Computed values

IrAl2 in P31m, tin at the aluminum position (13-fold site), 1 in 36; hybrid DFT (HSE06); near-Fermi-level density of states (DOS, window half-width ≈ 0.4 eV) 0.181 states/eV per atom
In4GaAl2As7 in P1, neutral aluminum monovacancy (site 1 of 2), 28-atom cell, from the pure elements; hybrid DFT (HSE06) (remark: doubtful: it includes the strain energy of another functional's geometry); E_form 4.7 eV
1T-TiS2; DFT (LDA) (remark: doubtful: it includes the strain energy of another functional's geometry); ΔEf -1.5 eV/atom; vs measured: formation enthalpy -407.1 kJ/mol (A (low-temperature solid), 298 K)
SrSO2 in Aea2; LAK (remark: doubtful: the cell and its end members may not have kept one structure); ΔH_mix relative to SrS3 (Aea2) and SrO3 (Aea2) -612.8 meV/atom
SrSbO2Cl in P21/m, (010) surface, 4.2 Å film; hybrid DFT (HSE06); EA 2.7 eV
SnGe7SeTe7 in P1; DFT-PBEsol; cell parameter a 4.166 Å; length of lattice vector b 7.378 Å; c-axis lattice parameter 14.46 Å
A15 Mo3Ge in Pm-3n, Zn substituting for Mo, 1 in 24; SevenNet-0 (machine-learned potential); substitution energy 0.7 eV
SiN2 in Pa-3, F substituting for N, 1 in 16; hybrid DFT (HSE06); substitution energy 0.1 eV